First-principles data

theta-aluminum(III) oxide, nearest-neighbor F_{O}–Hf_{Al} pair, charge -1, spin 1/2, on the O site with 3 Al at a mean 1.83 Å and the Al site with 6 O at a mean 1.93 Å, about C1 symmetry, nucleus: Al with 3 O at 1.80 to 1.89 Å, 2.8 Å from the atom with the most spin | DD-PBE0 on HSE06 geometries | quadrupole coupling eQVzz/h of ²⁷Al -12.2 MHz | net spin on the atom (in its Voronoi cell) 0.083 electrons
wurtzite AlN (P63mc), Hf on Al's site next to Zr on Al's site, charge 0, spin 1, about Cs symmetry, nucleus: Al with 4 N at 1.86 to 1.90 Å, 3.2 Å from the atom with the most spin, mean of 2 alike | HSE06 (remark: the ground state is unsure; the sign means little, as η is near 1) | quadrupole coupling eQVzz/h of ²⁷Al 2.38 MHz | field-gradient asymmetry η 0.92